DFT results

[r²SCAN+rVV10 shifted to the HSE06 gap] CaLaAgTe3 (space group P21/m): zero-frequency electronic refractive index = 2.90, electronic dielectric constant = 8.39, refractive index n (λ = 589 nm) = 3.42, birefringence Δn at long wavelengths = 0.154, 589 nm birefringence = 0.172, photon energy at which the direct absorption coefficient reaches 1 μm⁻¹ = 1.63 eV
[r²SCAN+U shifted to the HSE06 gap] MnLi5Cl8 (space group Cmmm): zero-frequency electronic refractive index = 1.80, electronic dielectric constant = 3.24, refractive index n (λ = 589 nm) = 1.88, birefringence Δn at long wavelengths = 0.146, 589 nm birefringence = 0.224, photon energy at which the direct absorption coefficient reaches 1 μm⁻¹ = 2.66 eV
[DFT (r2SCAN)] V3AlB4 (space group Pmmm): plasma energy ħω_p = 3.69 eV, root-mean-square Fermi velocity = 3.31 ×10⁵ m/s, ρλ = 13.2 ×10⁻¹⁶ Ω m², minimum plasma frequency = 2.52 eV, Drude plasma energy (maximum over directions) = 4.32 eV, resistivity–mean free path product along the best axis = 10.3 ×10⁻¹⁶ Ω m²
[r²SCAN+U] VSrSi2O6 (space group C2/c): effective mass of electrons at an angle of 19° to [10−1] = 0.42 m_0, me*[010] = 0.46 m_0, effective mass of electrons at an angle of 16° to [101] = 0.47 m_0
[DFT (r2SCAN)] A15 Nb3Pt (space group Pm-3n): electron occupation of the 4d subshell per niobium atom = 4.2, occupied Nb 4d band centre relative to EF = -2.40 eV, electron occupation of the 5d subshell per platinum atom = 8.7, occupied Pt 5d band centre relative to EF = -4.46 eV
[DFT (r2SCAN)] Ag3PtY2 (space group Pmm2): elastic constant C44 = 0.3 GPa, elastic constant C55 = 13.8 GPa, elastic constant C66 = 23.3 GPa
[r²SCAN+rVV10] CdBrF (space group P2_1/m): calculated minimum direct band gap = 3.00 eV
[DFT (r2SCAN)] RhWTa4 (space group P4/mmm): hyperbolic spectral bandwidth Δ(ħω) = 0.00 eV, average imaginary part of the interband relative permittivity (800–2500 nm) = 49